First-principles data

With one-shot HSE06 on r2SCAN+rVV10 orbitals and geometries, we obtain for a polar o-phase (Pca21) Hf0.5Zr0.5O2 (011) film with 8 layers of metal ions and vacuum on both sides (peroxide-forming O adatoms at a coverage of 3 per 37 Å² on each side, polar axis along [001], Hf and Zr on alternating planes) (remark: not checked against measurements; includes the effect of the field from its faces' net charge) a surface excess energy per unit area relative to the parent crystal and gaseous O2 at 0 K, averaged over both sides of 2.398 J m-2 and an E_form from bulk monoclinic P21/c and free molecular O2 at 0 K of 767.2 meV per cation.
Calculations on a free-standing (0001) film of 6 cation layers cut from wurtzite (P63mc) GaN (2×2 cell, with 2 × (NH2⁻ added on the positive face and H⁺ added on the negative face) per 35 Å² cell) with r2SCAN on r2SCAN+rVV10 geometries (remark: not checked against measurements; unsure, as the film's gap is nearly or fully closed in r2SCAN+rVV10; includes the effect of the field from its faces' net charge) yield a surface excess energy per unit area relative to the parent crystal and gaseous NH3 at 0 K, averaged over both sides of 1.233 J m-2, an energy relative to bulk wurtzite (P63mc) and isolated NH3 at 0 K of 225.4 meV per cation and a NH3 adsorption energy per pair of charges placed on the faces, relative to the clean slab (negative if exothermic) of -4.524 eV.
With r2SCAN+rVV10, we obtain for a free-standing (101) film of 8 cation layers cut from polar orthorhombic (Pca21) HfO2 (polar axis c, with 3 HCl taken up on each face per 36 Å² cell) (remark: not checked against measurements; includes the effect of the field from its faces' net charge; it may have no barrier to the lower form; only metastable) a surface excess energy per unit area relative to the parent crystal and gaseous HCl at 0 K, averaged over both sides of 0.194 J m-2, an E_form from bulk monoclinic P21/c and free molecular HCl at 0 K of 100.0 meV per cation and an energy relative to the most stable structure found for this film of 117 meV per cation.